substitutional germanium (Ge_Zn) with additional hydrogen near the a-HfO2/a-InGaZn4O7 heterointerface (z = 1.7 Å into amorphous InGaZn4O7, with z = 0 at interface 1) was studied in r²SCAN (remark: one site in one model; binding against interstitial H probably comes from the glass's unlike sites, not an attraction; not checked against measurements), where its hydrogen binding energy with respect to interstitial H 5.8 Å into amorphous InGaZn4O7 (positive = bound), Fermi level in the middle of the amorphous InGaZn4O7 band gap equals 0.46 eV.